DFT results

At the LC-ωPBE-D3(BJ)/SMD//B3LYP-D4 level, cleavage of the indium-nitrogen (In-N) bond of the InN model cluster In(NH<sub>2</sub>)<sub>2</sub>(NH<sub>3</sub>)-NHIn(NH<sub>2</sub>)<sub>2</sub>(NH<sub>3</sub>) by H<sub>2</sub>O<sub>2</sub> in water, the O-O bond of H<sub>2</sub>O<sub>2</sub> remaining whole (3 additional explicit H₂O, etchant at 1 mol L⁻¹, path starting with binding of the new group at the metal center) (remark: this method missed its lab check; includes the metal's uptake of water; the metal may hold too few waters; forms with a further bridge, which can be much lower, were left out) shows a Gibbs energy of the reactant complex relative to the separated reactants (25 °C) of -204.7 kJ/mol, a Gibbs energy of the first transition state relative to the separated reactants (In-O forms, 25 °C) of -188.0 kJ/mol, a Gibbs energy of the intermediate relative to the separated reactants (with the bond whole and a new group other than water on the metal, 25 °C) of -217.7 kJ/mol, a Gibbs energy of the second transition state relative to the separated reactants (In-N breaks, 25 °C) of -171.5 kJ/mol and a Gibbs energy of the product complex relative to the separated reactants (25 °C) of -198.4 kJ/mol. According to DFT-r2SCAN, the oxygen–silicon complex (O<sub>As</sub>–Si<sub>Al</sub>) in zinc-blende aluminum arsenide (charge 0, C3v symmetry, local vibrational mode: the 4th highest of 8, 2-fold degenerate, in a phonon gap) (remark: its lab check passed, but had no case like this) has a harmonic wavenumber of 303 cm-1 and a harmonic wavenumber (³⁰Si in place of ²⁸Si at the defect's Si) of 301 cm-1. At the DFT-r2SCAN level, crystalline InGaZnO<sub>4</sub> (R3m) containing 4.9×10²⁰ cm⁻³ of substitutional Ti on 4% of the Zn positions (crystalline, Ga and Zn in distinct layers, ordered neutral dopants, lattice constants fixed at pristine r2SCAN values, SOC neglected) (remark: not checked against measurements) shows a band velocity relative to the undoped band's (corrected for the array's band folding, at the Fermi surface) of 0.98, a spectral weight kept by the unfolded band (at the Fermi surface) of 97 %, a share of the band on Ti (at the Fermi surface) of 0.5 % and a share of the band on the replaced atom before doping (at the Fermi surface) of 0.3 %. At the r2SCAN+rVV10//rev-vdW-DF2 level, Cl loss from WO<sub>2</sub>Cl<sub>2</sub>* to give WO<sub>2</sub>Cl* and Cl* on the Si-terminated (112) facet of tetragonal-phase WSi<sub>2</sub> already carrying 7.2 H adatoms per nm² (periodic surface cell of 1.24 square nanometres) (remark: the same calculation in rev-vdW-DF2 missed its lab check on clean surfaces' barriers; the layer rearranges into a higher form than its reference, and a lower one may exist; the saddle has no imaginary mode on a rigid slab) shows an activation barrier from the adsorbed reactant of 0.81 eV. At the PBEsol on HSE06 geometries level, palladium on the gallium site (Pd<sub>Ga</sub>) in zinc-blende gallium(III) arsenide (charge -1, spin 1, about C3v symmetry, nucleus: Pd with 4 As at 2.44 to 2.46 Å, part of the defect and with the most spin) (remark: the ground state is unsure; sensitive to the k-mesh) shows a net spin on the atom (in its Voronoi cell) of 0.563 electrons. According to HSE06 on r2SCAN geometries, an O atom (bonded to 3 Ga; 3.02 Å from the defect) at an O vacancy (charge 0; the missing O was bonded to 3 Ga; nearest metals Ga at 1.5 Å, Ga at 1.6 Å, Ga at 2.1 Å, Ga at 3.3 Å and Ga at 3.4 Å) in amorphous In-Ga-O with In:Ga = 1:5 (remark: such values missed their lab check; a learned potential made the glass) has a quadrupole coupling C_Q of ¹⁷O of 6.79 MHz. At the r2SCAN on HSE06 geometries level, manganese on the titanium site (Mn<sub>Ti</sub>) in anatase (titania) (charge +1, spin 2, about Cs symmetry, nucleus: O with 1 Mn at 1.90 Å and 2 Ti at 1.94 to 1.99 Å, 1.9 Å from the atom with the most spin) (remark: a lower, rearranged state exists; a state with opposed spins is lower; the ground state is unsure; in a test radical the isotropic part was over 25% off the all-electron value) shows an isotropic ¹⁷O hyperfine coupling a of -1.18 MHz and an axial ¹⁷O hyperfine coupling b (A∥ = a + 2b) of -2.52 MHz. According to r2SCAN on r2SCAN+rVV10 geometries, a surface O atom (bonded to Si, and to Sn of the adsorbate; 0.4 Å below the adsorbate-free surface's top heavy atom) beside the adsorbed product of the step O-H* + Sn(tBu)(NMe2)3 → O-Sn(tBu)(NMe2)2* + HNMe2 on α-cristobalite SiO<sub>2</sub>(101) with 4.9 Q³ silanols/nm² (adsorbate coverage of 0.61 per nm²) (remark: the product may have lower forms) has a Bader charge of O (ground state) of -1.49 e and a Bader charge of O (with the core hole, counting its charge) of -0.85 e. At the DD-PBE0 on HSE06 geometries level, the calcium–titanium complex (Ca<sub>Ga</sub>–Ti<sub>Ga</sub>) in beta-gallium(III) oxide [C2/m] (charge +1, spin 1/2, on the Ga site with 6 O at a mean 2.00 Å and the Ga site with 6 O at a mean 2.00 Å, about C1 symmetry, nucleus: Ga with 6 O at 1.94 to 2.08 Å, 4.39 Å from the atom with the most spin) (remark: the isotropic part lacks core polarization) shows an isotropic ⁶⁹Ga hyperfine coupling a of -8.32 MHz and an axial ⁶⁹Ga hyperfine coupling b (A∥ = a + 2b) of 0.72 MHz. According to rev-vdW-DF2, the reaction SiH<sub>3</sub>Cl* → SiH<sub>3</sub>* + Cl* on Ni/Si-terminated NiSi(111) precovered with 1.9 (Cp) per nm² (periodic surface cell of 1.54 square nanometres) has a Si-Cl distance in the transition state (breaking bond) of 2.37 Å, a magnitude of the transition state's imaginary frequency (rigid slab) of 65 cm-1, a net Bader charge on the adsorbate in the transition state of -0.32 e and a zero-point correction to the forward barrier of -0.01 eV. At the ωB97M-V/SMD//B3LYP-D4 level, aqueous Hf–N bond cleavage by H<sub>2</sub>O<sub>2</sub> (O–O bond intact) in the Hf(OH)<sub>3</sub>-NH<sub>2</sub> cluster model of an oxidized hafnium nitride surface (3 additional explicit H₂O, etchant at 1 mol L⁻¹, path starting with binding of the new group at the metal center) (remark: this method missed its lab check; includes the metal's uptake of water; the metal may hold too few waters) shows a Gibbs energy of the third intermediate relative to the separated reactants (with the bond whole and a new group other than water on the metal, 25 °C) of -130.0 kJ/mol, a Gibbs energy of the fourth transition state relative to the separated reactants (Hf-N breaks, 25 °C) of -79.0 kJ/mol and a Gibbs energy of the product complex relative to the separated reactants (25 °C) of -111.5 kJ/mol. At the r2SCAN on HSE06 geometries level, N on O's site next to Y on Hf's site in monoclinic HfO2 [P21/c] (charge -1, spin 1/2, on the O site with 4 Hf at a mean 2.20 Å, about C1 symmetry) (remark: this charge is never the stable one) shows a net spin on all the Hf atoms of -0.01 electrons, a net spin on all the N atoms of 0.79 electrons, a net spin on all the O atoms of 0.19 electrons and a net spin on all the Y atoms of 0.03 electrons. According to r2SCAN-D4//ωB97X-D3(BJ), the post-reaction complex of the ligand exchange Ga(C<sub>2</sub>H<sub>5</sub>)(CH<sub>3</sub>)<sub>2</sub> + Zn(C<sub>2</sub>H<sub>5</sub>)<sub>2</sub> → Ga(C<sub>2</sub>H<sub>5</sub>)<sub>2</sub>(CH<sub>3</sub>) + Zn(C<sub>2</sub>H<sub>5</sub>)(CH<sub>3</sub>) in the gas phase (spin-zero state) (remark: not checked against measurements) has an enthalpy at 298 K relative to the separated reactants of -38.7 kJ/mol. According to HSE06 on r2SCAN+rVV10 geometries, cubic zinc-blende ZnO with Hf substituted on 2.08% of the cation sites and 2.08% of the cation sites left vacant for charge compensation (stress-free, Zn<sub>46</sub>HfO<sub>48</sub> SQS supercell, one configuration) (remark: not checked against measurements) has a highest filled level relative to the wurtzite phase's (aligned at the anions) of -0.11 eV and a lowest empty level relative to the wurtzite phase's (aligned at the anions) of -0.12 eV. At the ωB97M-V/C-PCM//B3LYP-D4 level, the oxidation of the Si–C bond in Si(OH)F<sub>2</sub>-CH<sub>3</sub> (a cluster model of a low-k organosilicate dielectric) by aqueous H<sub>2</sub>O<sub>2</sub> (3 extra explicit H2O, [etchant] = 1 M, multistep oxidation pathway) (remark: this method missed its lab check) shows a Gibbs energy of the reactant complex relative to the separated reactants (25 °C) of 25.2 kJ/mol, a Gibbs energy of the intermediate relative to the separated reactants (adduct, 25 °C) of 69.5 kJ/mol and a Gibbs energy of the product complex relative to the separated reactants (25 °C) of -312.4 kJ/mol. At the LC-ωPBE-D3(BJ)/SMD//B3LYP-D4 level, F⁻ attack, with NH<sub>4</sub>⁺, on the Si-Si bond of SiH<sub>2</sub>-Si in water, at an edge site of a ten-atom Si cluster capped with H that models a Si(100) surface (3 more waters included explicitly, 1 mol dm⁻³ etchant with its components already associated, proceeds associatively) (remark: this method missed its lab check) shows a Gibbs energy of the product complex relative to the separated reactants (25 °C) of 1.5 kJ/mol.